First-principles data

PtSnO (space group R-3m) by r2SCAN+rVV10 => crystal density 9.49 g cm⁻³, cohesive energy (E_coh) 4.84 eV per atom
AlGe (space group Cmcm) by r2SCAN meta-GGA => crystal density 4.21 g cm⁻³, cohesive energy (E_coh) 3.72 eV per atom, electronic density of states at the Fermi level N(E_F) 0.191 per eV per atom
TiMn3Ir4 (space group Cmmm) by SCAN => crystal density 14.94 g cm⁻³, electronic density of states at the Fermi level N(E_F) 0.43 per eV per atom
NiSn2O5 (space group P21/c) by r2SCAN+U+rVV10 => crystal density 6.89 g cm⁻³, energy above the lowest-energy combination of other phases 37 meV/atom
LiMn4O8 (space group Cm) by r2SCAN+U => crystal density 4.31 g cm⁻³, energy above the lowest-energy combination of other phases 40 meV/atom
Si2CO6 (space group P2_1/c) by r2SCAN+rVV10 => crystal density 2.22 g cm⁻³, energy above the lowest-energy combination of other phases 31 meV/atom, cohesive energy (E_coh) 6.29 eV per atom
MnTc3O8 (space group P2) by r2SCAN meta-GGA => crystal density 6.33 g cm⁻³, energy above the lowest-energy combination of other phases 18 meV/atom, cohesive energy (E_coh) 5.45 eV per atom
ordered Ga0.5Al1.5O3 (space group R3), no spin by r2SCAN meta-GGA => crystal density 4.67 g cm⁻³, cohesive energy (E_coh) 6.06 eV per atom